DFT-PBEsol gives trigonal Cu2GaAlO4 (space group P-3m1) (+1% biaxial strain parallel to (0001)) a CBM effective mass of 0.54 mₑ.

DFT-PBEsol gives tetragonal Li4SrN2 (space group I41/amd) (-0.5% biaxial strain parallel to (001)) a CBM effective mass of 0.27 mₑ.